{"compound": "PtIr", "system": "(010)-oriented slab, about 8 Å thick, with Ag for the outermost Ir", "method": "GGA-PBEsol", "work function [eV]": 5.0}
{"compound": "(101) tetragonal dinickel boride surface", "space_group": "I4/mcm", "system": "6.4 Å film", "method": "PBE+rVV10L", "calculated band gap [eV]": 0.0, "lab value": "bulk Ni2B (I4/mcm): band gap 0 eV (metallic, no gap)"}
{"compound": "rhombohedral In2TeSe", "space_group": "R3m", "method": "PBE+D3(BJ)", "lattice constant a [Å]": 4.170, "lattice constant c [Å]": 25.32, "density [g/cm³]": 5.701, "mean distance to the nearest neighbour [Å]": 2.747, "mean spacing of the layers [Å]": 8.438}
{"compound": "cubic Zn4SeS3", "space_group": "P-43m", "method": "MACE-MPA-0 (machine-learned potential)", "volume [Å³ per atom]": 21}
{"compound": "tungsten diselenide", "system": "ultrathin sheet", "method": "Stillinger-Weber (force field)", "mean in-plane Young's modulus of the sheet [N/m]": 125.8}
{"compound": "(11-20) rhombohedral Zn4MgSSe4 surface", "space_group": "R3m", "system": "4.0 Å film", "method": "BLYP", "remark": "doubtful: it includes the strain energy of another functional's geometry", "surface energy [J/m²]": 0.2}
{"compound": "monoclinic MoW2S5Se", "space_group": "Cm", "method": "PBE+D3(BJ)", "volume [Å³ per atom]": 18}
{"compound": "BiSbSeTe2", "system": "ultrathin sheet", "method": "HSE", "remark": "doubtful", "ionization potential [eV]": 5.6}
{"compound": "trigonal Hf2SeTe3", "space_group": "P3m1", "system": "Cl_Se, 1 in 4", "method": "optB88-vdW", "remark": "doubtful: it includes the strain energy of another functional's geometry", "substitution energy [eV]": -0.6}
{"compound": "rhombohedral ZnMgSi2O6", "space_group": "R3", "system": "Ag_Zn, 1 in 4", "method": "GGA-PBEsol", "substitution energy [eV]": 4.0}
{"compound": "(100) orthorhombic VTiO4 surface", "space_group": "Cmmm", "system": "9.8 Å film", "method": "MACE-MPA-0 (machine-learned potential)", "surface energy [J/m²]": 0.5}
{"compound": "trigonal Bi2Mg2Ba", "space_group": "P-3m1", "system": "Va_Ba^{0}, under +1.5% of biaxial strain in the (0001) plane, 30-atom cell, from the pure elements", "method": "GGA-PBE", "remark": "doubtful", "formation energy [eV]": 3.6}
{"compound": "HfSiO4", "space_group": "I-4m2", "system": "(100) surface, 3.7 Å film", "method": "HSE06@PBE", "electron affinity [eV]": 3.1}
{"compound": "stannite copper cobalt tin sulfide", "system": "Sb_Co, 1 in 4", "method": "r²SCAN", "lattice constant a [Å]": 5.457, "lattice constant c [Å]": 10.83, "mean distance from the doped site to its 4 nearest neighbours [Å]": 2.649, "change in volume per atom [%]": 4.164}
{"compound": "TaSSe", "space_group": "P3m1", "method": "DFT-LDA", "remark": "doubtful", "density of states within about 0.4 eV of the Fermi level [states/eV per atom]": 0.646}
{"compound": "(110) strontium carbide-I surface", "system": "5.8 Å film", "method": "GGA-PBEsol", "electron affinity [eV]": 2.8}